DFT results

With PET-MAD-S 1.6 (machine-learned potential), we obtain for the (0001) surface of Ca3InN3 (space group P63/m) (12.5 Å film) a surface energy of 0.61 J/m2.

With vdW-DF3-opt1, we obtain for the (010) face of Be1 Se1 Te3 Zn3 (space group Cm, monoclinic) (8.3 Å thick) (remark: doubtful: it includes the strain energy of another functional's geometry) a surface energy of 0.38 J/m2.

With r2SCAN, we obtain for the (11-20) face of As2 Mg2 Sr1 (space group P-3m1, trigonal) (17.6 Å thick) a surface energy of 0.87 J/m2.

Calculations on the (110) surface of MgSc3In2 (space group P4/mmm) (7.5 Å film) with MACE-MPA-0 (machine-learned potential) yield a surface energy of 0.95 J/m2.

With MACE-MPA-0 (machine-learned potential), we obtain for the (11-20) face of C2 Cr4 P1 Zn1 (space group P-6m2, hexagonal) (5.7 Å thick) a surface energy of 2.04 J/m2.

With HSE06, we obtain for the (110) face of Ag1 Cu5 (space group Amm2, orthorhombic) (5.5 Å thick) (remark: doubtful: it includes the strain energy of another functional's geometry) a surface energy of 1.28 J/m2.

With r2SCAN, we obtain for the (101) face of Cu2 Sc2 Sn1 (space group P4/mbm, tetragonal) (9.3 Å thick) a surface energy of 1.51 J/m2.

Calculations on the (11-20) face of Al1 As3 Ga3 P1 (space group P3m1, trigonal) (7.9 Å thick) with HSE06 yield a surface energy of 0.63 J/m2.

With r2SCAN, we obtain for the (11-20) face of H1 I1 O1 Sr1 (space group P63mc, hexagonal) (4.2 Å thick) a surface energy of 0.33 J/m2.

With MACE-MPA-0 (machine-learned potential), we obtain for the (100) face of N2 Se2 Sr5 (space group C2/m, monoclinic) (11.5 Å thick) a surface energy of 0.34 J/m2.

With PBEsol, we obtain for the (110) face of Al1 Ru3 Ta4 (space group P4/mmm, tetragonal) (8.5 Å thick) a surface energy of 2.27 J/m2.

With PBEsol, we obtain for the (100) surface of ZrTi3Ge2 (space group I4mm) (7.4 Å film) a surface energy of 2.24 J/m2.

Calculations on the (010) face of Cd2 Hg1 Se2 Te1 (space group Cm, monoclinic) (11.0 Å thick) with PBEsol yield a surface energy of 0.26 J/m2.

Calculations on the (100) face of Nb1 Pd1 (space group C2/m, monoclinic) (13.6 Å thick) with LDA (remark: doubtful: it includes the strain energy of another functional's geometry) yield a surface energy of 2.16 J/m2.

With LDA, we obtain for the (110) face of Al5 In1 (space group P4/mmm, tetragonal) (4.2 Å thick) (remark: doubtful: it includes the strain energy of another functional's geometry) a surface energy of 0.97 J/m2.

With PBEsol, we obtain for the (11-20) surface of Pb2STe (space group R3m) (12.8 Å film) a surface energy of 0.30 J/m2.

Calculations on the (110) face of Al1 Cu1 Ni1 Ti1 (space group F-43m, cubic) (4.2 Å thick) with PET-OMat-S (machine-learned potential) yield a surface energy of 1.77 J/m2.

With HSE12s, we obtain for the (100) surface of Au2PdSn (space group I-4m2) (6.1 Å film) (remark: doubtful: it includes the strain energy of another functional's geometry) a surface energy of 0.91 J/m2.

With r²SCAN+D3(BJ), we obtain for the (110) face of Hf1 S1 (space group I41md, tetragonal) (17.9 Å thick) a surface energy of 2.05 J/m2.

With HSE12s+SOC, we obtain for the (11-20) surface of LuPtP (space group P-6m2) (8.1 Å film) (remark: doubtful: it includes the strain energy of another functional's geometry) a surface energy of 1.53 J/m2.

Calculations on the (101) surface of FeRh2Al3 (space group P4/mmm) (8.3 Å film) with PBEsol yield a surface energy of 2.79 J/m2.

Calculations on the (110) face of Cu4 Ni4 Pd1 (space group I4/mmm, tetragonal) (10.7 Å thick) with LDA (remark: doubtful: it includes the strain energy of another functional's geometry) yield a surface energy of 2.67 J/m2.

With HSE06, we obtain for the (10-10) face of NiAs-type NiPo (7.2 Å thick) (remark: doubtful: it includes the strain energy of another functional's geometry) a surface energy of 0.41 J/m2.

Calculations on the (010) surface of BaCu2P4 (space group Fddd) (7.5 Å film) with r²SCAN+SOC (remark: doubtful: it includes the strain energy of another functional's geometry) yield a surface energy of 0.79 J/m2.